Calculated properties

According to r²SCAN, V<sub>2</sub>IrB<sub>2</sub> [No. 58] has a formation energy of -0.75 eV/atom.

At the r2SCAN+rVV10 level, pseudobrookite-type Sc<sub>2</sub>TiO<sub>5</sub> shows a formation energy of -3.70 eV/atom.

At the r²SCAN level, Hf<sub>4</sub>C<sub>3</sub>As [No. 194] shows a formation energy of -1.11 eV/atom.

At the r²SCAN level, CsSmGeS4 [P212121] shows a formation energy of -1.50 eV/atom.

At the r2SCAN+rVV10 level, Rb<sub>2</sub>LiGaF<sub>6</sub> [No. 166] shows a formation energy of -3.15 eV/atom.

At the r²SCAN level, YZr<sub>2</sub>Sn [No. 63] shows a formation energy of -0.34 eV/atom.

At the r²SCAN level, Sc<sub>4</sub>PS<sub>3</sub> [No. 221] shows a formation energy of -2.04 eV/atom.

According to r2SCAN+rVV10, PrScSi [I4/mmm] has a formation energy of -0.71 eV/atom.

According to r²SCAN, Sc<sub>6</sub>Sb<sub>5</sub>Te [No. 12] has a formation energy of -1.18 eV/atom.

At the r2SCANh level, B3 beryllium monosulfide (ISPIN = 1) shows a formation energy of -1.25 eV/atom. As measured, BeS (sphalerite, F-43m) has a formation enthalpy of -56.1 kcal/mol (powder).

At the r2SCAN+rVV10 level, CdAsP [No. 5] shows a formation energy of -0.14 eV/atom.

At the r²SCAN level, Ba<sub>7</sub>GeTa<sub>32</sub>O<sub>88</sub> [No. 149] shows a formation energy of -3.14 eV/atom.